GaZr2 (space group I4/mcm) / HSE06 hybrid DFT / average DOS within approximately ±0.2 eV of the Fermi level 0.764 states/eV per atom